* transition state of the gas-phase reaction HfCpCl3 + cyclo[CH2SiH2CH2SiH2] → Hf(CH2SiH2CH2SiH2(cyclo[CHCHCHCHCH]))Cl3, singlet path; second reactant: a molecular model of a carbosilane ring of two Si; surface modeled: a low-k organosilicate: ωB97X-D3(BJ) (remark: another of the model's groups binds in the highest saddle, which may lie too low) Hf-C Mayer bond order (forming bond) 0.51